DFT results

According to r2SCAN meta-GGA, orthorhombic Zr$_3$AuZn$_3$ (Imm2, No. 44) has a V$_{zz}$(Au) of 35.9 ×10²¹ V/m², an asymmetry parameter η of the Au EFG tensor of 0.13, a magnitude of the Au quadrupole coupling constant of 475 MHz and a highest-frequency Au NQR line of 238 MHz.
At the r2SCAN meta-GGA level, Y3Mg3CuAuGa (P-6) shows a V$_{zz}$(Au) of 24.4 ×10²¹ V/m² and an asymmetry parameter η of the Au EFG tensor of 0.00.
According to r2SCAN+rVV10, Cu(111) on W$_2$C(101) has an equilibrium contact angle of 28 degrees.
At the r2SCAN+U level, rhombohedral MgCd$_2$PuO$_6$ (R3, No. 146) shows a size of the spin moment per plutonium atom with spin-orbit interaction included of 0.01 μB and a total spin magnetization with SOC of 0.01 μB per formula unit.
At the r2SCAN meta-GGA level, the 193Ir Mössbauer spectrum of Ti2MnIr (P4/mmm) shows a ΔE$_Q$(Ir) of 3.66 mm/s, a V$_{zz}$(Ir) of 23.7 ×10²¹ V/m² and an asymmetry parameter η of the Ir EFG tensor of 0.00.
At the r2SCAN meta-GGA level, Ir-193 Mossbauer data on monoclinic Ba$_3$Ir$_2$Si$_4$ (C2/m, No. 12) shows a ΔE$_Q$(Ir) of -5.18 mm/s, a V$_{zz}$(Ir) of -30.9 ×10²¹ V/m² and an asymmetry parameter η of the Ir EFG tensor of 0.73.
According to r2SCAN meta-GGA, Y2NiAuGa4 (Amm2) has a magnitude of the Au quadrupole coupling constant of 152 MHz and a highest-frequency Au NQR line of 76.0 MHz.
According to r2SCAN+rVV10 with HSE06 band edges, P63/mmc Zr2InN(0001) on Fm-3m PbS(111) (remark: this method failed a lab check: a barrier's change between two metals on one substrate) has an electron barrier height of -0.07 eV.